Calculated properties

Crystal, Space group, Functional, Result
Co6PtNi, P-6m2, PBEsol, lattice constant a 5.031 Å; lattice constant c 4.032 Å; density 11.41 g/cm³; mean distance to the nearest neighbour 2.446 Å; shortest distance from Pt to its first shell of neighbours 2.515 Å; longest distance from Pt to its first shell of neighbours 2.527 Å
Ga2SeS, No. 160, PET-OMAD-S+D3(BJ) (machine-learned potential), lowest optical phonon at the zone centre (negative if imaginary) 56.30 cm⁻¹